* BiTeSe in C2/m: r2SCAN shear modulus 6 GPa, Young's modulus 15 GPa
* rubidium mercury tin telluride (Rb₂HgSnTe₄) in I-42m, tetragonal, (110) facet: r2SCAN (remark: may be polar) surface energy 0.41 J/m2
* cesium dysprosium oxide (CsDyO₂) in P6₃/mmc, hexagonal: r2SCAN density 7.38 g/cm³, energy above competing phases -36 meV/atom
* CdGa4As4S in R3m: r2SCAN shear modulus 40 GPa, Young's modulus 100 GPa